First-principles data

Task: estimate the r²SCAN on HSE06 geometries result for a Mn substitutional on Ga (Mn_Ga) in monoclinic Ga2O3 (charge 0, spin 2, on the Ga site with 6 O at a mean 2.00 Å, about C1 symmetry, nucleus: Ga with 4 O at 1.83 to 1.87 Å, 3.31 Å from the atom with the most spin).
Answer: quadrupole coupling eQVzz/h of ⁶⁹Ga 15.5 MHz and net spin on the atom (in its Voronoi cell) 0.005 electrons

Task: estimate the HSE06 result for the N vacancy (V_N) in GaN (charge 0, spin 1/2, about Cs symmetry, nucleus: Ga with 4 N at 1.94 to 1.96 Å, 6.05 Å from the atom with the most spin, mean of 2 alike).
Answer: quadrupole coupling eQVzz/h of ⁶⁹Ga 3.21 MHz, field-gradient asymmetry η 0.21, net spin on the atom (in its Voronoi cell) 0.005 electrons, net s spin on the atom (in its PAW sphere) 0.002 electrons, net p spin on the atom (in its PAW sphere) 0.003 electrons and net d spin on the atom (in its PAW sphere) 0.001 electrons

Q: What does PBEsol on HSE06 geometries give for Al on Zn's site next to a vacancy of Zn in InGaZnO4 (P2/m) (Ga and Zn ordered in rows, charge 0, spin 1/2, about C1 symmetry, nucleus: Ga with 5 O at 1.87 to 2.17 Å, 1.9 Å from the atom with the most spin) (remark: this charge is never the stable one)?
A: The quadrupole coupling eQVzz/h of ⁶⁹Ga is -8.81 MHz and the net spin on the atom (in its Voronoi cell) is -0.006 electrons.